DFT results

NdNi2Al3 (P6/mmm) was studied in DFT-r2SCAN, where its C11 equals 198 GPa, its C12 equals 67.9 GPa, its C13 equals 73.8 GPa, its C33 equals 232 GPa and its C44 equals 80.6 GPa. monoclinic thallium barium thorium selenide Tl2BaThSe4 (#10) was studied in r²SCAN+rVV10, where its volume equals 33.0 Å³ per atom. tetragonal Y2Pt3GeSi4 (#115) was studied in DFT-r2SCAN, where its bare plasma frequency ωpl equals 4.15 eV, its root-mean-square Fermi velocity equals 6.45 ×10⁵ m/s, its figure of merit ρ0λ equals 19.8 ×10⁻¹⁶ Ω m², its minimum plasma energy ħω_p equals 2.73 eV, its maximum plasma frequency equals 4.70 eV and its resistivity–mean free path product along the best axis equals 15.9 ×10⁻¹⁶ Ω m². Within DFT-r2SCAN, cubic ordered Hg0.25Cd0.75Se (#215) is found to have a r²SCAN energy gap without spin-orbit interaction of 0.61 eV.